When Li2TaPO6 (R-3) is calculated with MACE-MPA-0+D3(BJ) (machine-learned potential), the lowest optical phonon at the zone centre (negative if imaginary) is 84.87 cm⁻¹.

When Sb2Se2Te (R-3m) (+2% biaxial strain in the (0001) plane) is calculated with PBE+D4, the lowest optical phonon at the zone centre (negative if imaginary) is 59.78 cm⁻¹.